## amorphous In-Ga-Zn oxide (In:Ga:Zn = 1:1:2), Zn atom (bonded to 4 O at 1.91 to 2.09 Å), defect-free, quenched sample 3
HSE06 on r2SCAN geometries results
remark: such values missed their lab check; a learned potential made the glass
QCC C_Q for Zn-67: -23.4 MHz

## 4H-silicon carbide (#186), Ti substitutional on Si, 4H polytype, charge -1, spin 1/2, on the quasi-cubic site of Si, about C1 symmetry, nucleus: Si with 4 C at 1.84 to 1.91 Å, 3.02 Å from the atom with the most spin
DD-PBE0 on HSE06 geometries results
remark: not fully relaxed; sensitive to the k-mesh
integrated spin magnetization in the atom's Voronoi volume: 0.010 electrons

## an isolated pair of neutral B and Mo atoms, lowest electronic state found, the interaction energy over the bare nuclei's repulsion
scalar-relativistic r2SCAN results
remark: not checked against measurements
V(r)/[Z₁Z₂e²/(4πε₀r)] at a separation of 1.5 Å: -6.45e-05
V(r)/[Z₁Z₂e²/(4πε₀r)] at a separation of 1.6 Å: -0.000681

## amorphous mixed oxide of indium, gallium and zinc in the atomic proportions 2:2:1, O atom (bonded to 2 In and 2 Zn; 3.15 Å from the defect) at interstitial H (charge -1; as a hydroxyl; nearest metals Zn at 2.5 Å, In at 2.6 Å, In at 2.6 Å, Zn at 2.9 Å and Ga at 3.0 Å)
HSE06 on r2SCAN geometries results
remark: such values missed their lab check; a learned potential made the glass; metals trap two of the electrons, and in HSE06 such forms are almost never as stable as charge +1; includes a lasting rearrangement of the glass
oxygen-17 quadrupolar coupling C_Q: 3.23 MHz

## amorphous In-Ga-Zn oxide (In:Ga:Zn = 1:1:4), O atom (of a hydroxyl; neighbours Zn at 2.01 Å (which has 4 O), In at 2.19 Å (6 O), Zn at 2.28 Å (5 O); H at 0.974 Å; 0.97 Å from the defect) at an O vacancy holding two H (charge +2; as one H on metal and a hydroxyl; the missing O was bonded to 2 Ga and 1 Zn; nearest metals Ga at 1.8 Å, Zn at 1.9 Å, Ga at 2.0 Å, Ga at 3.2 Å and Ga at 3.4 Å)
DFT (r2SCAN) results
remark: not checked against measurements; a learned potential made the glass; without the cell's charged background, about 0.2 eV higher per unit of positive charge; with the core hole its sign may differ
O 1s BE shift (initial state only) vs. mean O BE of the defect-free film: 0.20 eV
initial-state O 1s core-level shift (CLS) from the same atom's binding energy in the pristine structure: 1.04 eV

## amorphous SiO2 with 1.4 free OH per nm², one impact of a neutral 15 eV Ar atom, incident along the normal, aimed at a point 0.1 Å from the middle of the widest gap between the top atoms, on a line that passes 0.78 Å from O 3.4 Å below the top and 1.48 Å from Si 3.7 Å below the top, slab at 0 K
r2SCAN molecular dynamics results
remark: one trajectory, not a mean; a learned potential made the glass
peak depth of the impinging Ar relative to the slab's highest atom (negative on the vacuum side): 2.78 Å
closest approach d_min of the incident particle to any H atom: 2.23 Å
closest approach d_min of the incident particle to any O atom: 1.91 Å
closest approach d_min of the incident particle to any Si atom: 2.03 Å

## rhodium metal (#225), B interstitial
PBEsol + defect scattering theory results
dρ_0/dc (c → 0): 1.45 μΩ cm per at.%

## MoH2(EtCp)2/O3 thermal ALD process for Mo on Mo(110), doses: 10 Pa for 2 s then 100 Pa for 10 s, with 5 s purges
a mean-field microkinetic model on RPBE//rev-vdW-DF2 (worse than guessing on published processes) results
remark: this model missed its lab check; the precursor already loosens a ligand as it lands; the model has no sink for the precursor's carbon, so any that stays limits growth; saturation is unsure, as dense layers rebuild the surface; self-limited growth; the precursor alone deposits more if its residues can form a compound
net Mo growth per cycle at 300 °C: 9.4 atoms/nm²
net Mo growth per cycle at 400 °C: 3.2 atoms/nm²

## polar orthorhombic (Pca21) Hf0.5Zr0.5O2 with Gd on 6.25% of the cation sites and compensating vacancies on 1.56% of the O sites, clamped to the polar phase's (111) plane at +1% biaxial strain, in its own lowest orientation, one quasi-random Hf15Zr15Gd2O63 cell
HSE06 on r2SCAN+rVV10 geometries results
remark: not checked against measurements; 4f levels left out
shift of the highest occupied level from its position in the polar Pca2_1 film, using anion alignment: 0.00 eV
CBM position referenced to the CBM of the polar Pca21 film, using anion alignment: 0.00 eV

## the gas-phase reaction VOCl3 + NH3 → VOCl2(NH2) + HCl
ωB97M-V//PBE0-D3(BJ) results
remark: not checked against measurements; the barrier from the reactants' complex may be much higher
Δ‡H (one step, 298 K, from separated reactants): 77.5 kJ mol⁻¹
one-step Gibbs free energy barrier at 298 K and 1 bar relative to the separated reactants: 118 kJ mol⁻¹
one-step Gibbs free energy barrier at 500 K and 1 bar relative to the separated reactants: 147 kJ mol⁻¹
one-step Gibbs free energy barrier at 700 K and 1 bar relative to the separated reactants: 175 kJ mol⁻¹

## D022 vanadium trialuminide
r2SCAN + Boltzmann transport with electron-phonon scattering results
remark: this method missed its lab check
electrical resistivity due to phonon scattering at 295 K, current along a: 37.7 micro-ohm cm
ρph along the c axis at 295 K: 26.6 micro-ohm cm
phonon-limited electrical resistivity at 295 K from the direction-averaged conductivity: 33.1 micro-ohm cm
carrier mean free path of the electrons at 295 K, as the ρλ product over the electron-phonon resistivity: 28.0 nm

## otherwise H-covered Si(001)-2×1, with one Ge atom just under the site, reaction Cl* + H* → HCl(g) (recombinative desorption) at neighbouring atoms of two dimers in one row (Si-Cl and Si-H), 2.36 nm² cell
transition-state theory on RPBE//r2SCAN+rVV10 results
remark: r2SCAN+rVV10 missed its lab check on barriers; the products lie above the transition state
lg(k/s⁻¹) at 400 °C: -6.1
lg(k/s⁻¹) at 600 °C: -1.5
lg(k/s⁻¹) at 800 °C: 1.4
lg(k/s⁻¹) at 1000 °C: 3.4

## amorphous HfO2 between Ti3AlC(001) electrodes, Al atom (bonded to 8 Ti at 2.75 to 3.11 Å and 2 Hf at 3.01 to 3.22 Å; in the electrode's outer plane) in a stack
DFT (r2SCAN) results
remark: one small model of the interface; the stack's own moments are left out
aluminum net charge from Bader partitioning of the ground-state density: -1.27 e

## short-circuited capacitor of (001)-oriented monoclinic ZrO2 (space group P21/c) with (110)-oriented tungsten electrodes, 8 cation planes thick, clamped to the polar phase's lattice, twofold axis a along the polar phase's long axis, bcc W strained to fit the film, abrupt single-domain model
PBEsol with a finer k-mesh on r2SCAN+rVV10 geometries results
remark: the same calculation in HSE06 missed its lab check
conduction band offset from the electrode Fermi level, mean of both interfaces: 0.66 eV
hole barrier height averaged over both interfaces: 2.97 eV

## Si substituting for Al at the Σ9 (221)[1-10] symmetric tilt grain boundary in CsCl-type NiAl, A = 0.74 nm² per solute
DFT-PBEsol results
remark: not checked against measurements
energy change on moving the solute from a substitutional site in bulk NiAl to the most stable segregation site: -0.38 eV

## clean Si(001)-2×1 having a lone antimony atom in the subsurface position just under the site, reaction SiH3CH3(g) → SiH2CH3* + H* (dissociative adsorption) at the two atoms of one dimer (bare Si and bare Si), in-plane supercell area 2.36 nm²
transition-state theory on rev-vdW-DF2//r2SCAN+rVV10 results
remark: r2SCAN+rVV10 missed its lab check on barriers
decadic logarithm of the rate per available site in 1/s, from the gas phase over the barrier, at 1 Torr and 400 °C: 1.6
decadic logarithm of the rate per available site in 1/s, from the gas phase over the barrier, at 1 Torr and 600 °C: 1.7
decadic logarithm of the rate per available site in 1/s, from the gas phase over the barrier, at 1 Torr and 800 °C: 1.8
decadic logarithm of the rate per available site in 1/s, from the gas phase over the barrier, at 1 Torr and 1000 °C: 1.8
log10 of the rate coefficient in s⁻¹ for crossing the barrier out of the adsorbed state at 400 °C: 9.3
log10 of the rate coefficient in s⁻¹ for crossing the barrier out of the adsorbed state at 600 °C: 9.9

## α-Al2O3(0001) slab with a fluorinated surface holding 10.2 F per nm², reaction Al* + 3 F* + 2 PMe3(g) → Al vacancy + AlF3(PMe3)2(g) at a top Al atom (originally bonded to 3 F and 3 O), rebuilt surface geometry, in-plane cell area 1.37 nm²
RPBE//r2SCAN+rVV10 results
remark: not checked against measurements; the starting site has a lower form; the surface has many rebuilt forms, and lower ones may exist
energy of the overall reaction per atom removed: 1.24 eV

## F/TiN(100) at a coverage of 8.4 atoms/nm² on the initially bare surface, recoil ejection of F from the surface, 0.71 nm² slab at 0 K, outermost F launched along the outward normal, 1 bond to substrate Ti
r2SCAN+rVV10 on r2SCAN geometries results
remark: not checked against measurements
energy required to fully detach neutral F without re-optimisation of any atomic positions: 5.86 eV

## heavily nitrogen-doped 3C-SiC (F-43m, doping concentration 3.0×10²¹ cm⁻³, 6.25% C-site substitution), neutral dopants in a periodic supercell, undoped r2SCAN lattice parameters
DFT (r2SCAN) results
remark: not checked against measurements
spin-orbit-induced change in the band-filling energy EF − Ec of the undoped host at equivalent rigid-band electron doping: 0.000 eV

## TiO2(101) (anatase, clean surface), ordered monolayer of the alcohol C4H10O (R-OH → RO* + H*, R = butyl, H* on a surface anion), 2.58 × 10¹⁴ molecules/cm², 1 per cell
rev-vdW-DF2 results
remark: this kind of calculation missed its lab check; protons moved, so the layer isn't quite the equation's product
monolayer thickness d between the uppermost atoms of the uncoated substrate and of the molecules, neglecting H: 2.8 Å

## the gas-phase dissociative ionization e⁻ + AuMe(CO) → AuMe⁺ + CO + 2 e⁻
B2GP-PLYP-D3(BJ)//ωB97X-D3(BJ) results
remark: not checked against measurements
thermochemical threshold at 0 K: 10.96 eV

## uncovered Ru(0001) surface, reaction W(CO)6 → W(CO)5* + CO* (dissociative adsorption), in-plane supercell area 1.01 nm²
RPBE//r2SCAN+rVV10 results
remark: r2SCAN+rVV10 missed its lab check on barriers; a lower path may exist
activation energy from an intermediate: 0.26 eV
saddle-point energy relative to the separated reactants: -0.76 eV
reverse barrier from an intermediate: 0.52 eV

## Si(001)-(2×1):Cl surface, band of the antisymmetric Si-Cl stretch of Cl bonded to Si (2 modes per cell) at the reacting site after the step SiCl2(g) + Cl* → SiCl3* (at a surface Si atom), 2.4 nm² per periodic cell
rev-vdW-DF2 results
remark: the product may have lower forms
harmonic vibrational frequency (intensity-weighted average): 567 cm^-1

## gaseous Sb(SMe)3
PBE0-D3(BJ) results
total dipole moment: 1.05 D
highest occupied molecular orbital (HOMO) energy: -6.61 eV
computed ΔE_HOMO-LUMO: 5.23 eV
zero-point energy (ZPE): 307.4 kJ mol⁻¹
standard molar entropy S°_m(298 K): 485 J/(mol K)
strongest infrared absorption peak, harmonic wavenumber: 3058 cm^-1

## the gas-phase dissociative ionization e⁻ + InCp → In⁺ + Cp + 2 e⁻
CCSD(T)//ωB97X-D3(BJ) results
remark: not checked against measurements
thermochemical threshold at 0 K: 8.99 eV

## beta-gallium(III) oxide, Li interstitial, charge +1, atom: Ga with 6 O at 1.88 to 2.13 Å and 1 Li at 2.30 Å, 2.3 Å from the defect
HSE06 ΔSCF on r2SCAN geometries results
remark: such values missed their lab check, which had only other elements
Ga 2p core-level shift relative to the same site in the perfect crystal: 0.65 eV
ΔEB(Ga 2p) relative to the perfect-crystal Ga site average: 0.60 eV

## bare Cu(100), ordered monolayer of the sulfonic acid C18H38O3S (R-SO3H → RSO3* + ½ H2, R = octadecyl), 5.26 molecules per nm², 2 per cell
r2SCAN+rVV10 on rev-vdW-DF2 geometries results
remark: not checked against measurements
grafting energy per molecule from the vapour onto the ungrafted surface (favourable when negative): -3.13 eV
surface work function prior to functionalisation: 4.66 eV

## aluminum-doped Hf0.5Zr0.5O2 in the polar Pca2_1 phase, Al on 6.25% of cation sites with compensating V_O on 1.56% of O sites, film orientation (001), -3% biaxial strain, Hf15Zr15Al2O63 simulation cell, one quasi-random structure
r2SCAN+rVV10 results
mean qB(Al): 2.60 e
mean qB(Hf): 2.72 e
mean qB(Zr): 2.68 e
mean qB(O): -1.37 e

## monoclinic HfO2 (P21/c), Br on O's site, on the O site with 3 Hf neighbours at a mean 2.08 Å, net spin 1 μB at charge 0 and 0 μB at charge -1
HISS results
generalised configuration coordinate offset ΔQ between the 0 and -1 charge states: 2.01 amu^½ Å
max. atomic displacement, 0/-1: 0.13 Å

## gaseous HfF4, 10 Pa in a N2 background of 100 Pa
PBE0-D3(BJ) results
remark: not checked against measurements
log10 f_monomer at equilibrium, formula-unit basis, 100 °C: -0.3
log10 f_monomer at equilibrium, formula-unit basis, 200 °C: 0.0
log10 f_monomer at equilibrium, formula-unit basis, 300 °C: 0.0
log10 f_monomer at equilibrium, formula-unit basis, 400 °C: 0.0

## substitutional nitrogen impurity (N_O) in amorphous InGaZnO4 prepared by melt quenching at 270 K/ps, averaged over sites
DD-PBE0 results
remark: a learned potential made the glass; not checked against measurements, and a related check on crystals missed; the sites that gave a value needn't be typical
reaction energy ΔE for V_O (charge 0) + ½N2 → filled site (charge -1) with EF at the conduction band minimum (negative if favourable): -0.29 eV
reaction energy ΔE for V_O (charge +2) + ½N2 → filled site (charge -1) with EF at the conduction band minimum (negative if favourable): -1.22 eV

## 2H-molybdenum diselenide, Y substitutional on Mo
hybrid DFT (HSE06) results
remark: a charge may not be stable; not checked against measurements
E(−2/−3) - E_VBM: 1.37 eV
E_CBM - E(−2/−3): 0.05 eV